Computed values

- gallium zinc oxide (amorphous, 1 Ga per 1 Zn), Ga atom (bonded to 4 O at 1.83 to 1.88 Å) (the lower in coupling of 2 such), defect-free, melt-quenched sample 8: r2SCAN meta-GGA (remark: such values missed their lab check; a learned potential made the glass) C_Q (e²qQ/h) of ⁷¹Ga -8.0 MHz, asymmetry parameter η of the electric field gradient tensor 0.80
- indium gallium oxide (amorphous, 1 In per 1 Ga), Ga atom (neighbours O at 1.82, 1.83, 1.88 and 1.90 Å; nearest metal Ga at 2.84 Å; 2.56 Å from the defect) at interstitial H (charge +1; as a hydroxyl; nearest metals Ga at 2.4 Å, Ga at 2.5 Å, Ga at 2.5 Å, Ga at 2.6 Å and In at 3.2 Å): r2SCAN meta-GGA (remark: such values missed their lab check; a learned potential made the glass) C_Q (e²qQ/h) of ⁷¹Ga 18.4 MHz, asymmetry parameter η of the electric field gradient tensor 0.45
- non-crystalline In–Ga–Zn oxide with [In]:[Ga]:[Zn] = 5:1:6, Ga atom (bonded to 4 O; 3.93 Å from the defect) at an O vacancy (charge +2; the missing O was bonded to 1 In and 3 Zn; nearest metals Zn at 2.2 Å, In at 2.3 Å, Zn at 2.3 Å, Zn at 2.9 Å and Zn at 3.7 Å): LAK on r²SCAN geometries (remark: such values missed their lab check; a learned potential made the glass; includes a lasting rearrangement of the glass) C_Q (e²qQ/h) of ⁷¹Ga -16.7 MHz
- amorphous In-Ga oxide (In:Ga = 1:2), Ga atom (bonded to 4 O; 3.30 Å from the defect) at an O vacancy holding one H (charge +1; as H on metal; the missing O was bonded to 1 In and 2 Ga; nearest metals Ga at 1.9 Å, In at 2.3 Å, Ga at 2.5 Å, Ga at 2.8 Å and Ga at 3.5 Å): r2SCAN meta-GGA (remark: such values missed their lab check; a learned potential made the glass) C_Q (e²qQ/h) of ⁷¹Ga 27.5 MHz, asymmetry parameter η of the electric field gradient tensor 0.45
- non-crystalline In–Ga–Zn oxide with [In]:[Ga]:[Zn] = 1:3:2, Ga atom (bonded to 5 O; 3.31 Å from the defect) at an O vacancy holding two H (charge 0; as two H on metals; the missing O was bonded to 1 Ga and 3 Zn; nearest metals Zn at 1.7 Å, Zn at 2.0 Å, Ga at 2.3 Å, Zn at 2.9 Å and Ga at 3.2 Å): LAK on r²SCAN geometries (remark: such values missed their lab check; a learned potential made the glass) C_Q (e²qQ/h) of ⁷¹Ga -6.8 MHz
- gallium zinc oxide (amorphous, 2 Ga per 1 Zn), Ga atom (bonded to 4 O; 3.92 Å from the defect) at an O vacancy with one H 2.0 Å away (charge -1; as H on metal; the missing O was bonded to 2 Ga and 2 Zn; the metals nearest to the vacant site are Ga at 1.5 Å, Zn at 1.6 Å, Ga at 2.0 Å, Zn at 2.7 Å and Zn at 2.8 Å): LAK on r²SCAN geometries (remark: such values missed their lab check; a learned potential made the glass; metals trap two of the electrons) C_Q (e²qQ/h) of ⁷¹Ga -19.6 MHz
- gallium zinc oxide (amorphous, 5 Ga per 1 Zn), Ga atom (with a share of the trapped electrons; neighbours O at 1.89, 1.93 and 2.00 Å; nearest metal Zn at 2.45 Å; 3.59 Å from the defect) at interstitial H (charge -1; as a hydroxyl; nearest metals Ga at 2.3 Å, Ga at 2.6 Å, Ga at 2.7 Å, Zn at 3.0 Å and Ga at 3.2 Å): r2SCAN meta-GGA (remark: such values missed their lab check; a learned potential made the glass; metals trap two of the electrons; includes a lasting rearrangement of the glass; the sign means little, as η is near 1) C_Q (e²qQ/h) of ⁷¹Ga 28.0 MHz, asymmetry parameter η of the electric field gradient tensor 0.95
- non-crystalline In–Ga–Zn oxide with [In]:[Ga]:[Zn] = 1:2:1, Ga atom (bonded to 4 O; 2.46 Å from the defect) at interstitial H (charge +1; as a hydroxyl; nearest metals Ga at 2.5 Å, In at 2.7 Å, In at 3.0 Å, Zn at 3.0 Å and Ga at 3.1 Å): HSE06 on r²SCAN geometries (remark: such values missed their lab check; a learned potential made the glass) C_Q (e²qQ/h) of ⁷¹Ga 11.2 MHz
- indium gallium oxide (amorphous, 1 In per 5 Ga), Ga atom (neighbours O at 1.89, 1.90 and 1.92 Å; H at 1.54 Å; nearest metal Ga at 3.10 Å; 1.54 Å from the defect) at interstitial H (charge -1; as H on metal; nearest metals Ga at 1.5 Å, In at 2.5 Å, Ga at 2.8 Å, Ga at 2.9 Å and Ga at 3.2 Å): HSE06 on r²SCAN geometries (remark: such values missed their lab check; a learned potential made the glass; usually not the lowest form at this charge; the sign means little, as η is near 1) C_Q (e²qQ/h) of ⁷¹Ga 35.7 MHz, asymmetry parameter η of the electric field gradient tensor 0.90
- amorphous In-Ga-Zn oxide (In:Ga:Zn = 1:4:1), Ga atom (bonded to 4 O at 1.82 to 1.93 Å), defect-free, quenched sample 7: r2SCAN meta-GGA (remark: such values missed their lab check; a learned potential made the glass) C_Q (e²qQ/h) of ⁷¹Ga 22.5 MHz, asymmetry parameter η of the electric field gradient tensor 0.64
- Ga<sub>2</sub>O<sub>3</sub> (amorphous), Ga atom (bonded to 6 O; to 5 O without the defect; 3.98 Å from the defect) at an O vacancy with one H 2.3 Å away (charge -1; as H on metal; the missing O was bonded to 3 Ga; the metals nearest to the vacant site are Ga at 1.0 Å, Ga at 1.7 Å, Ga at 3.0 Å, Ga at 3.5 Å and Ga at 3.6 Å): HSE06 on r²SCAN geometries (remark: such values missed their lab check; a learned potential made the glass; metals trap two of the electrons; includes a lasting rearrangement of the glass) C_Q (e²qQ/h) of ⁷¹Ga 16.4 MHz
- amorphous InGaZnO<sub>4</sub> generated with a cooling rate of 3 K/ps, Ga atom (neighbours O at 1.78, 1.83, 1.85 and 1.95 Å; nearest metal Ga at 3.00 Å; 3.45 Å from the defect) at interstitial H (charge +1; as a hydroxyl; nearest metals In at 2.6 Å, In at 2.6 Å, In at 2.6 Å, Zn at 2.7 Å and Zn at 3.0 Å): r2SCAN meta-GGA (remark: such values missed their lab check; a learned potential made the glass; the sign means little, as η is near 1) C_Q (e²qQ/h) of ⁷¹Ga -30.2 MHz, asymmetry parameter η of the electric field gradient tensor 0.94
- non-crystalline In–Ga–Zn oxide with [In]:[Ga]:[Zn] = 2:1:3, Ga atom (bonded to 4 O; 3.21 Å from the defect) at an O vacancy (charge +2; the missing O was bonded to 1 Ga and 3 Zn; nearest metals Zn at 2.2 Å, Ga at 2.2 Å, Zn at 2.2 Å, Zn at 2.6 Å and Ga at 3.2 Å): HSE06 on r²SCAN geometries (remark: such values missed their lab check; a learned potential made the glass; includes a lasting rearrangement of the glass; the sign means little, as η is near 1) C_Q (e²qQ/h) of ⁷¹Ga -9.3 MHz
- amorphous In-Ga-Zn oxide (In:Ga:Zn = 2:3:1), Ga atom (bonded to 4 O; 3.13 Å from the defect) at interstitial H (charge -1; as a hydroxyl; nearest metals Zn at 2.3 Å, Ga at 2.5 Å, In at 2.7 Å, In at 3.0 Å and Ga at 3.1 Å): r2SCAN meta-GGA (remark: such values missed their lab check; a learned potential made the glass; it may ionize in a larger cell; metals trap two of the electrons, and in HSE06 such forms are almost never as stable as charge +1; includes a lasting rearrangement of the glass) C_Q (e²qQ/h) of ⁷¹Ga 22.2 MHz, asymmetry parameter η of the electric field gradient tensor 0.25
- indium gallium oxide (amorphous, 2 In per 1 Ga), Ga atom (bonded to 4 O at 1.83 to 1.89 Å) (the lower in coupling of 2 such), defect-free, melt-quenched sample 3: r2SCAN meta-GGA (remark: such values missed their lab check; a learned potential made the glass) C_Q (e²qQ/h) of ⁷¹Ga -16.0 MHz, asymmetry parameter η of the electric field gradient tensor 0.45
- non-crystalline In–Ga–Zn oxide with [In]:[Ga]:[Zn] = 1:1:2, Ga atom (bonded to 4 O; 3.81 Å from the defect) at an O vacancy holding one H (charge +1; as H on metal; the missing O was bonded to 1 Ga and 3 Zn; nearest metals Zn at 1.8 Å, Zn at 1.8 Å, Zn at 2.2 Å, Ga at 2.7 Å and Zn at 3.3 Å): HSE06 on r²SCAN geometries (remark: such values missed their lab check; a learned potential made the glass; the sign means little, as η is near 1) C_Q (e²qQ/h) of ⁷¹Ga -19.5 MHz
- non-crystalline In–Ga–Zn oxide with [In]:[Ga]:[Zn] = 1:3:6, Ga atom (bonded to 4 O; 2.94 Å from the defect) at interstitial H (charge -1; as H on metal; nearest metals Zn at 1.6 Å, Zn at 1.8 Å, Zn at 2.6 Å, Ga at 2.9 Å and Ga at 3.4 Å): HSE06 on r²SCAN geometries (remark: such values missed their lab check; a learned potential made the glass; usually not the lowest form at this charge; includes a lasting rearrangement of the glass; the sign means little, as η is near 1) C_Q (e²qQ/h) of ⁷¹Ga 15.7 MHz
- amorphous In-Ga-Zn oxide (In:Ga:Zn = 3:1:1), Ga atom (bonded to 4 O; to 5 O without the defect; 2.12 Å from the defect) at an O vacancy (charge +2; the missing O was bonded to 2 In and 1 Ga; nearest metals Ga at 2.1 Å, In at 2.2 Å, In at 2.3 Å, In at 3.1 Å and Zn at 3.4 Å): LAK on r²SCAN geometries (remark: such values missed their lab check; a learned potential made the glass) C_Q (e²qQ/h) of ⁷¹Ga 9.2 MHz
- non-crystalline In–Ga–Zn oxide with [In]:[Ga]:[Zn] = 3:2:1, Ga atom (bonded to 4 O; 3.34 Å from the defect) at interstitial H (charge +1; as a hydroxyl; nearest metals In at 2.5 Å, In at 2.5 Å, In at 2.6 Å, In at 3.1 Å and Ga at 3.3 Å): r2SCAN meta-GGA (remark: such values missed their lab check; a learned potential made the glass) C_Q (e²qQ/h) of ⁷¹Ga 21.4 MHz, asymmetry parameter η of the electric field gradient tensor 0.17